First-principles data

crystal  space group  case  functional  remark  result
orthorhombic SiTi  Pnma, no. 62  B(i) migration  r²SCAN+rVV10 on rescaled r²SCAN geometries  not checked against measurements  migration barrier for diffusion in three dimensions (without zero-point energy) 2.05 eV; migration barrier for diffusion in three dimensions (with zero-point energy from r2SCAN) 2.03 eV
Si  -  interstitial rhenium, M_tot = 1 μ_B at q = 0, M_tot = 2 μ_B at q = -1  r²SCAN  the spin is unsure; such values missed their lab check  relaxation energy (charge 0, from the geometry of charge -1) 0.02 eV; Huang Rhys factor (charge 0, from the geometry of charge -1) 0.68; effective phonon energy (charge 0, along the 0/-1 configuration coordinate) 29 meV; relaxation energy (charge -1, from the geometry of charge 0) 0.02 eV; Huang Rhys factor (charge -1, from the geometry of charge 0) 0.66; effective phonon energy (charge -1, along the 0/-1 configuration coordinate) 29 meV